2H delafossite AlAgO<sub>2</sub>, -0.75% isotropic strain within the (11-20) plane by M06-2X → calculated E<sub>g</sub> (direct) 7.679 eV
β-Si<sub>3</sub>N<sub>4</sub> in P6<sub>3</sub>/m, +3.38% [0001]/[11-20] shear strain by r2SCAN+D4 → E(ε) − E(0) 4.035 meV/atom, shear stress τ 3.688 GPa
GaAl6N4As3 in R3m by DFT-r2SCAN → E<sub>form</sub> -0.6 eV per atom
MoCo2 in Cmcm by r2SCAN+rVV10 (remark: doubtful: a missing or small moment may come from starting with too little spin, or none) → E<sub>form</sub> 0.2 eV per atom